Computed values

r²SCAN+rVV10 predicts that trigonal Cd2MgP2 (space group P-3m1, trigonal) has a formation energy of -0.3 eV per atom.
r²SCAN predicts that SiC4 (space group Pn-3m) has a formation energy of 0.8 eV per atom.
r²SCAN predicts that rhombohedral Li2O6SbTa (space group R-3, rhombohedral) has a formation energy of -2.4 eV per atom.
r²SCAN predicts that cubic In3S4Si (space group I-43m, cubic) has a formation energy of -0.5 eV per atom.
r²SCAN predicts that tetragonal Cd4Nb (space group I4/mmm, tetragonal) has a formation energy of 0.1 eV per atom.
vdW-DF3-opt2 gives trigonal As2Ga2SeSi2Te (space group P3m1, trigonal) a formation energy of -0.2 eV per atom.
r²SCAN+rVV10 gives orthorhombic Bi8Cd4Sr9Te (space group Pbam, orthorhombic) a formation energy of -1.0 eV per atom.
SCAN gives triclinic GeLaP3PbS12Sn2 (space group P1, triclinic) a formation energy of -0.7 eV per atom.
r²SCAN gives cubic PaS (space group Fm-3m, cubic) a formation energy of -1.7 eV per atom.
r²SCAN gives tetragonal Cs2GeSn (space group I-4c2, tetragonal) a formation energy of -0.4 eV per atom.
r²SCAN gives tetragonal O4Sn2Ti (space group P42/mbc, tetragonal) a formation energy of -2.2 eV per atom.
r²SCAN+rVV10 predicts that rhombohedral CuIrLiRhSn2Zr2 (space group R3m, rhombohedral) has a formation energy of -0.7 eV per atom.